Ir4BSi (space group C2/m) | r²SCAN | avg. NN distance at the Ir site (10 neighbors): 2.631 angstrom